DFT results

1. VAg2 (P6/mmm): SevenNet-0 (machine-learned potential) (remark: not the ground state) enthalpy of formation 0.41 eV atom⁻¹
2. Sn3SSe3Te2 (P3m1): BEEF-vdW enthalpy of formation -0.23 eV atom⁻¹
3. Ta2Ti3Mn intermetallic (R-3m, no. 166): AM05 (remark: doubtful: it includes the strain energy of another functional's geometry) enthalpy of formation -0.06 eV atom⁻¹
4. BaSnO3 (barium tin oxide) (Imma, no. 74): DFT-r2SCAN enthalpy of formation -2.46 eV atom⁻¹
5. Ba2CdTeO6 (R-3): DFT-r2SCAN enthalpy of formation -2.17 eV atom⁻¹
6. ScZrIn (I4mm): r²SCAN+SOC enthalpy of formation -0.37 eV atom⁻¹
7. Ta5NbSi2 (tantalum niobium silicide) (P-4m2, no. 115): PET-MAD-S 1.6 (machine-learned potential) enthalpy of formation -0.34 eV atom⁻¹
8. Zn4SnSb (P4/mmm): vdW-DF2 enthalpy of formation 0.05 eV atom⁻¹